First-principles data

Q: What does the study of adsorption in HSE06 (starting from r²SCAN's structures) give for a (102)-oriented surface of chalcopyrite MgSiSb2?
A: The adsorption energy of S by HSE06 is -0.55 eV.

Q: What does r²SCAN+rVV10 give for Ta2NbTe2 [I4/mmm]?
A: The energy of formation is -0.32 eV per atom.

Task: estimate the DFT (r2SCAN) result for a (01-13)-oriented surface of AlTi6O3 [P-3m1] (remark: perhaps lowered by a distortion).
Answer: surface energy 1.67 J/m²

Q: What does DFT (r2SCAN) give for a (110)-oriented surface of HoPd2Si [Pnma]?
A: The work function is 4.10 eV.